We ran GGA-PBEsol on MgBeCd2Te4 in No. 156 (on the lattice of MgBeZn2Te4) (remark: doubtful) and found that its electron band mass is 0.15 m_e.
We ran LDA on AuCd2AlTe4 in No. 121 (remark: doubtful: the gap is so narrow that the bands may be inverted) and found that its electron band mass is 0.03 m_e.
We ran GGA-PBEsol on ordered Na0.75Li0.25O in No. 38 and found that its electron band mass is 1.14 m_e.
We ran MS2 on MgGa2Se2S2 in No. 5 and found that its electron band mass is 0.21 m_e.
We ran r²SCAN on Pb4Nb2O9 in P63/m (remark: doubtful) and found that its electron band mass is 8.48 m_e.
When C4H5IN2O in No. 2 is calculated with N12 (remark: doubtful), the electron band mass is 1.57 m_e.
When RbScS2 in P63/mmc (on the lattice of CsScS2) is calculated with r²SCAN, the electron band mass is 0.76 m_e.
When filled β-cristobalite-type CsTaN2 in No. 227 is calculated with optB88-vdW, the electron band mass is 0.37 m_e.
We ran r²SCAN on SrGaTaO5 in C2/c and found that its electron band mass is 0.73 m_e.
We ran rSCAN on CsAlSe2 in No. 15 and found that its electron band mass is 0.28 m_e.
When NiAs-type MgTe in No. 194 (+1% uniaxial strain along [1-100], other dimensions held) is calculated with HLE17, the electron band mass is 0.31 m_e.
When MgZnSe2 in R3m (+1.6% biaxial strain in the (10-10) plane) is calculated with LDA, the electron band mass is 0.12 m_e.
When C10H6S2 in No. 2 (on the lattice of C10H6Se2) is calculated with HSE06+D3, the electron band mass is 1.78 m_e.
When Ag3AuCd2O8 in No. 2 (-1.2% biaxial strain in the (010) plane) is calculated with GGA-PBEsol, the electron band mass is 3.41 m_e.
We ran r2SCAN+rVV10 on an isolated sheet of Mo2S2SeTe (+1.6% biaxial strain in its plane) and found that its electron band mass is 0.48 m_e.
When RbBrCl2 in No. 166 (+2% biaxial strain in the (0001) plane, other dimensions held) is calculated with rSCAN, the electron band mass is 1.09 m_e.
When F in No. 166 (at 6 GPa) is calculated with rVV10 (remark: doubtful: two programs disagree under rVV10), the electron band mass is 1.10 m_e.
We ran HSE on NaCaLuH6 in No. 174 (+0.8% biaxial strain in the (11-20) plane) (remark: doubtful) and found that its electron band mass is 1.02 m_e.
We ran GGA-PBEsol on PAuF6 in No. 225 and found that its electron band mass is 0.65 m_e.
When ThZrTiO6 in No. 8 (+1.6% uniaxial strain along [100]) is calculated with HSE (remark: doubtful: two programs disagree under PBEsol), the electron band mass is 3.11 m_e.
We ran MS0 on C4H10F4GeS2 in No. 14 (at 1.5 GPa) (remark: doubtful) and found that its electron band mass is 3.42 m_e.
When Ca3GeO5 in No. 215 (on the lattice of Sr3GeO5) is calculated with HSE, the electron band mass is 0.40 m_e.
We ran r²SCAN on Sn2Mg2SSe3 in No. 156 (on the lattice of Pb2Mg2SSe3) and found that its electron band mass is 0.46 m_e.
When LaLuO3 in P3m1 (+1.6% biaxial strain in the (11-20) plane) is calculated with r²SCAN (remark: doubtful), the electron band mass is 1.56 m_e.
When Ag2ZnSiS4 in I-4 is calculated with GGA-PBEsol, the electron band mass is 0.19 m_e.
We ran r²SCAN on ZnAl2O4 spinel in Fd-3m (+2.4% biaxial strain in the (111) plane) and found that its electron band mass is 0.36 m_e.
When Cs2HfBr5I in No. 107 (-2% biaxial strain in the (110) plane) is calculated with HSE (remark: doubtful), the electron band mass is 1.50 m_e.
When C2H6N4Se2 in No. 14 is calculated with rVV10, the electron band mass is 3.28 m_e.
When Au2CdSiTe4 in No. 121 is calculated with TASK, the electron band mass is 0.04 m_e.
When Li2ZnGeS4 in No. 39 is calculated with GGA-PBEsol (remark: doubtful), the electron band mass is 0.76 m_e.
We ran HLE17 on Ga2Al5P7 in No. 160 and found that its electron band mass is 0.21 m_e.
We ran HSE on double perovskite Sr2AlNbO6 (+3% biaxial strain in the (001) plane, other dimensions held) and found that its electron band mass is 0.96 m_e.